The point defect Ru_i in sapphire (alumina) (charge -1, spin 1/2, about C1 symmetry, nucleus: O with 3 Al at 1.86 to 2.01 Å and 1 Ru at 2.01 Å, 2.01 Å from the atom with the most spin) was studied in DD-PBE0 on HSE06 geometries (remark: this charge is never the stable one), where its isotropic ¹⁷O HFCC equals -3.12 MHz, its anisotropic part b of the ¹⁷O hyperfine interaction (A∥ = a_iso + 2b) equals -5.89 MHz and its atomic spin population (Voronoi partitioning) equals 0.026 electrons.
Within r2SCAN on HSE06 geometries, Nb_Hf–V_O in monoclinic hafnium oxide (charge +2, spin 1/2, on the O site with 3 Hf at a mean 2.08 Å, about C1 symmetry, nucleus: O with 1 Nb at 2.02 Å and 3 Hf at 2.17 to 2.30 Å, 2.02 Å from the atom with the most spin) (remark: in a test radical the isotropic part was over 25% off the all-electron value) is found to have an isotropic ¹⁷O HFCC of -11.1 MHz and an anisotropic part b of the ¹⁷O hyperfine interaction (A∥ = a_iso + 2b) of -3.55 MHz.